r²SCAN+SOC predicts that orthorhombic ordered AlSe₀.₂S₀.₈ (space group Immm, #71) (fixed Sc₅SeS₄ cell) has a density of states within about 0.2 eV of the Fermi level of 0.404 states/eV per atom.
DFT (LDA) gives InGa2AlAs4 (space group I-4) a calculated band gap of 0.60 eV.
hybrid DFT (HSE06) predicts that orthorhombic Sc₂Se₂Te (space group Immm, #71) (-0.5% (001) biaxial strain) has a calculated band gap of 1.41 eV.
DFT (PBEsol) predicts that rhombohedral Pd₃Co₅ (space group R3m, #160) has a formation energy of 0.10 eV/atom.
SCAN gives cubic TaSn₂ScO₆ (space group Fm-3m, #225) a hole mass (harmonic mean over directions) of 0.408 m_e and a median energy of the optical transitions of 5.560 eV.
DFT (PBEsol) gives fluorite-type Sn₂Pt (+1.5% (111) biaxial strain) a density of states within about 0.2 eV of the Fermi level of 0.362 states/eV per atom, a mean Fermi velocity of 8.574 10⁵ m/s, an energy relative to the unstrained cell of 4.387 meV/atom and a mean in-plane stress, positive in tension of 2.102 GPa.
PET-MAD-S 1.6 (machine-learned potential) predicts that orthorhombic InZnY₂ (space group Imm2, #44) has a lowest optical phonon at the zone centre (negative if imaginary) of 66.91 cm⁻¹.
MGGAC gives Cs3SO4F (space group P-43m) (remark: doubtful) a hole mass (harmonic mean over directions) of 3.459 m_e.
hybrid DFT (HSE06) predicts that Ba3Sc4O9 (space group R-3) has a calculated band gap of 5.26 eV.
HSE12s gives monoclinic sulfur (S) (space group P2₁/c, #14) a calculated band gap of 3.53 eV. Experiment gives S (native sulfur, Fddd) a band gap of 2.6 eV (approximate).
vdW-DF-C09 predicts that tetragonal TiCa₂O₃F₂ (space group P4/nmm, #129) (fixed Sr₂TiO₃F₂ cell) has a calculated band gap of 2.15 eV.
MS-PBEl predicts that Hf2SnO (space group Fdd2) (at 6 GPa) has a volume of 17.3 Å³/atom.